Calculated properties

Q: What does DFT-r2SCAN give for RbTlIn2Cl4 (P2/m)?
A: The V/N is 34 Å³/atom.